compound & symmetry & case & method & electron affinity (EA) [eV] \\
\hline
MgN2Zr (001) & I41/amd & N termination above MgZr, from the bulk band edges & HSE06 hybrid DFT & 3.17 \\
CdCu2S2SiTe2 (001) & C2 & a half-occupied layer of Cd termination above Te, from the bulk band edges & HSE06 hybrid DFT & 3.53 \\
La2O6SnZn (0001) & R-3 & a half-occupied layer of Zn termination above LaO3, from the bulk band edges & HSE06 hybrid DFT & 1.02 \\
B2Mg3O8Pd (111) & C2/m & O termination above a half-occupied layer of Mg2B2, 2 O, O and MgPd, from the bulk band edges & HSE06 hybrid DFT & 4.88 \\